Within GW (G0W0@PBE), CO2 [#180] is found to have a theoretical E_gap of 9.33 eV. Within r²SCAN, La4FeCoO8 [#65] is found to have a total magnetic moment per atom of 0.14 μB/atom. Within vdW-DF-cx, ordered Hf0.4Zr0.2Ti0.4N [#44] (under biaxial strain of +3% in the (001) plane) is found to have a N(E) within ~0.2 eV of E_F of 0.385 states/eV per atom, an E_strain of 30.42 meV/atom and an average in-plane stress (tensile positive) of 14.25 GPa. Within GGA-PBEsol, β-SnTe is found to have a bulk modulus B_0 of 48 GPa. In the lab, it shows a bulk modulus of 43.5 GPa (cubic, 300 K). W3Re [#10] was studied in WC, where its N(E) within ~0.2 eV of E_F equals 0.716 states/eV per atom and its mean magnitude of the group velocity on the Fermi surface equals 6.154 10⁵ m/s. A two-dimensional structure of Bi5SbSeTe8 (in-plane ε_xx = ε_yy = -1%) was studied in MS2, where its electron effective mass m* equals 0.11 mₑ. Within GGA-PBEsol, LiAgF2 [#123] is found to have a formation energy per atom of -1.85 eV/atom. ordered Cd0.4Zn0.6S0.6Se0.4 [#160] was studied in Stillinger-Weber (force field), where its cell volume per atom equals 22.7 Å^3/atom.